At the HSE06@PBE level, Mg4SSeTe2 [Pm] (at 1.5 GPa) shows a theoretical smallest direct gap of 2.753 eV.
According to DFT-PBEsol, cubic ordered AlAs0.25P0.75 [#215] has an energy of formation of -0.54 eV per atom.
According to rev-vdW-DF2, rhombohedral MoReSe4 [#160] has an energy of formation of -0.38 eV per atom.
According to GLLB-SC, hexagonal CdS (-1% [11-20] uniaxial strain) has a theoretical band gap of 2.42 eV. Experiment gives unstrained CdS (hexagonal, P63mc) a band gap of 2.42 eV.
According to DFT (LDA), Cd3Be3S5Se [P3m1] has a hole mass (harmonic mean over directions) of 0.511 m_e.
According to DFT (LDA), monoclinic InGaAlP3 [#8] (Cm configuration, 57% heteroatomic pairs) has a theoretical band gap of 1.28 eV.
At the PBE+D3(BJ) level, orthorhombic ordered Si0.25Ge0.75O2 [#71] ((001) in-plane biaxial strain of +3%) shows an energy relative to the unstrained cell of 30.95 meV/atom and a mean in-plane stress, positive in tension of 16.66 GPa.
At the revPBE+D3(BJ) level, a freestanding sheet of GaS (uniaxially strained in-plane by +1.6%, normal to a shortest lattice vector, remaining dimensions unchanged) shows an energy relative to the unstrained cell of 1.774 meV/atom and a uniaxial stress, positive in tension of 1.325 N/m.
According to DFT-PBE, orthorhombic PtNi3 [#47] has a volume of 12.2 Å³ per atom.
At the PET-OMat-S (machine-learned potential) level, orthorhombic VTaO4 [#65] (under uniaxial strain of +2.4% in the [001] direction, other dimensions fixed) shows an energy relative to the unstrained cell of 8.823 meV/atom and a uniaxial stress, positive in tension of 9.881 GPa.
According to DFT-PBEsol, tetragonal Pb3Ti2SnO9 [#99] has an energy of formation of -2.10 eV per atom.
According to DFT-PBE, orthorhombic MnCoPd2 [#47] ((100) in-plane biaxial strain of +2.4%) has a density of states within about 0.2 eV of the Fermi level of 0.857 states/eV per atom, a mean Fermi velocity of 3.097 10⁵ m/s, a spin polarisation near the Fermi level of -64.51 %, a largest spin moment on one atom of 3.779 μB, an energy relative to the unstrained cell of 14.29 meV/atom and a mean in-plane stress, positive in tension of 6.571 GPa.
At the MACE-MPA-0 (machine-learned potential) level, hexagonal GaPbO2 [#194] shows a volume of 19.4 Å³ per atom.
At the DFT-PBEsol level, tetragonal ordered SnZr0.5Ti0.5O3 [#123] (cell parameters taken from Pb2ZrTiO6) shows a mean distance to the nearest neighbour of 2.136 Å and a mean distance from the Sn site to its 12 nearest neighbours of 2.855 Å.
At the PET-OMAD-S (machine-learned potential) level, La2ReO5 [I4/m] shows a volume of 15.2 Å³ per atom.
According to DFT (LDA), pyrite-type IrTe2 has a density of states within about 0.4 eV of the Fermi level of 0.671 states/eV per atom.
At the HSE03 level, a freestanding sheet of WSe2 (isotropic in-plane strain of +0.5%) shows a theoretical band gap of 1.77 eV.
According to DFT-PBE, tetragonal Mn3AgN [#115] ((001) plane strained biaxially by -1.5%, remaining dimensions unchanged) has a density of states within about 0.4 eV of the Fermi level of 0.816 states/eV per atom, a largest spin moment on one atom of 3.076 μB, an energy relative to the unstrained cell of 5.465 meV/atom and a mean in-plane stress, positive in tension of -4.476 GPa. In experiments on unstrained Mn3AgN (Pm-3m), the ordered moment is 3.1 μB (for Mn).
According to DFT-PBE, tetragonal InBP2 [#115] has a shear modulus (Hill average) of 54.80 GPa, a Young's modulus (Hill average) of 137.4 GPa, an elastic constant C11 of 169.8 GPa, an elastic constant C12 of 32.01 GPa and an elastic constant C13 of 61.87 GPa.
At the PET-OMat-S (machine-learned potential) level, cubic ordered CdTe0.25Se0.75 [#215] (cell parameters taken from Hg4TeSe3) (remark: without LO-TO splitting) shows a top optical phonon of 154 cm⁻¹.
According to HSE06@PBE, monoclinic Ga6AlP2As5 [#8] (remark: doubtful: the k-mesh, or the interpolation on it, may be too coarse) has a theoretical smallest direct gap of 1.479 eV.
According to SevenNet-0 (machine-learned potential), In2O3 [R-3] has a shear modulus (Hill average) of 50.41 GPa, a Young's modulus (Hill average) of 132.2 GPa, an elastic constant C11 of 234.4 GPa, an elastic constant C12 of 111.5 GPa, an elastic constant C13 of 65.55 GPa and an elastic constant C33 of 144.9 GPa. Experiment gives In2O3 (phase not stated) a Young's modulus of 160.03 GPa (film, 298 K, crystallised by plasma bombardment at -800 V bias, on glass, 30 nm indentation depth, nanoindentation).
At the DFT-PBE level, trigonal ordered CdS0.5Se0.5 [#156] (remark: doubtful) shows a mean electronic relative permittivity of 7.095.
At the DFT-PBEsol level, trigonal ordered CrW0.5Mo0.5N2 [#156] ((0001) in-plane biaxial strain of -3.6%) (remark: doubtful) shows a strain normal to the (0001) plane of 2.035 %.
At the PET-OMAD-S (machine-learned potential) level, MgHf2Nb [Pmm2] shows a lowest optical phonon at the zone centre (negative if imaginary) of 66.37 cm⁻¹.
According to revTPSS, trigonal Al3B5N8 [#156] has a density of states within about 0.4 eV of the Fermi level of 0.172 states/eV per atom.
According to rev-vdW-DF2, half-Heusler TiCoSb [F-43m] (at 6 GPa) has a mean electron mass of 2.14 electron masses.
According to optB88-vdW, tetragonal CaMgSn2 [#123] (remark: doubtful) has a mean Fermi velocity of 7.181 10⁵ m/s.
At the DFT-PBEsol level, rhombohedral ordered Sc0.75Al0.25N [#166] ((10-10) in-plane biaxial strain of +0.75%) shows an energy relative to the unstrained cell of 1.590 meV/atom and a mean in-plane stress, positive in tension of 3.517 GPa.
According to RPBE, orthorhombic WRuN2 [#25] has a volume of 11.0 Å³ per atom.
According to DFT (LDA), orthorhombic ordered In0.5Al0.5P0.5Sb0.5 [#25] (-1% [001] uniaxial strain) has a volume of 26.2 Å³ per atom.
At the HSE06@PBE level, cubic ZnSO4 [#216] (at 1.5 GPa) shows a theoretical smallest direct gap of 6.631 eV.